First-principles data

[PBEsol] Ga3InCu (010) in #11, film thickness 5.8 Å: electron work function = 4.48 eV
[PBEsol] Co12IrRu3Nb8 in #166: N(E) within ~0.4 eV of EF = 1.459 states/eV per atom
[LDA] ZnGaAlS₄ in I4̄, boron at the zinc position, 1 in 5: theoretical largest spacing between adjacent energy levels near the Fermi level = 2.566 eV, theoretical HOMO-LUMO energy gap ΔEHL = 0.000 eV
[M06-SX] Sn3Ge3STe5 in #1, S_{i}⁰, periodic cell with 24 atoms: theoretical largest spacing between adjacent energy levels near the Fermi level = 0.329 eV, theoretical HOMO-LUMO energy gap ΔEHL = 0.329 eV